KLiAu2S2 (space group Amm2) by PBE => longest K–neighbour distance in the first coordination sphere 3.723 angstrom
RbKH4N2 (space group Pm), -1.5% uniaxial strain along [100] by LDA => longest K–neighbour distance in the first coordination sphere 2.987 angstrom, average transverse strain 0.432 %